a-In–Ga–Zn–O with cation ratio In:Ga:Zn = 1:3:2, Ga atom (with a share of the trapped electrons; neighbours O at 1.86, 1.89 and 1.90 Å; nearest metal Ga at 2.51 Å; 1.6 Å from the defect) at an O vacancy (charge 0; the missing O was bonded to 1 In and 2 Ga; nearest metals Ga at 1.5 Å, Ga at 1.6 Å, In at 2.7 Å, Zn at 3.3 Å and In at 3.5 Å) by r²SCAN (remark: such values missed their lab check; a learned potential made the glass) -> quadrupole interaction constant C_Q of the ⁷¹Ga nucleus -15.5 MHz, quadrupole asymmetry parameter η 0.44
TaHF$_4$···Al(CH$_3$)$_2$F product complex formed by gas-phase ligand exchange between TaF$_5$ and AlH(CH$_3$)$_2$, multiplicity = 1 by PBE0-D3(BJ)//ωB97X-D3(BJ) (remark: not checked against measurements) -> H$_{rel}$ (298 K, separated reactants as zero) -143.1 kJ/mol
non-crystalline Al$_2$O$_3$ with 7.2 surface OH groups per square nanometer, reaction OH* + BuNH2 → C4H10N* + H2O (BuNH2 = butylamine), 1.11 nm² supercell by r2SCAN+rVV10 (remark: one patch of a glass that a learned potential made; the slab has a lower form) -> d$_{TS}$(H–O) of the bond formed in the reaction 1.13 angstrom, d$_{TS}$(Al–N) of the bond formed in the reaction 1.92 angstrom, d$_{TS}$(N–H) of the bond cleaved in the reaction 1.43 angstrom, d$_{TS}$(Al–O) of the bond cleaved in the reaction 2.08 angstrom, lower bound on the saddle-point imaginary frequency 522 cm-1, zero-point vibrational energy (ZPVE) correction to the transition-state energy vs separated reactants -0.05 eV
perovskite CaHfO3, (001) film at -2% biaxial strain, space group P21/m, pseudocubic axes a ≤ b by LDA (remark: not checked against measurements) -> unit-cell edge length a 3.859 angstrom, b lattice parameter 3.859 angstrom, c lattice parameter 3.995 angstrom, formula unit volume V$_{fu}$ 59.45 Å³, average cation–anion–cation bond angle between linked octahedra 143.9 °, maximum absolute deviation of the lattice angles α, β, γ from 90° 2.0 °